DFT results

Compound; Space group; System; Method; Median free path (heat carriers) [nm]; Median speed (heat carriers) [km/s]; Median lifetime (heat carriers) [ps]
CrCa2SbO6; P21/m; T/K = 300; r²SCAN+U; 42; 3.9; 8.3
Sc3C4; P4/mnc; T/K = 300; r2SCAN; 50; 4.4; 10
Cd2Sn2Sb3P; C2; at 600 K; r²SCAN+rVV10; 74; 1.9; 35
SnCaBa; P4/nmm; T/K = 300; r2SCAN; 14; 1.8; 9.5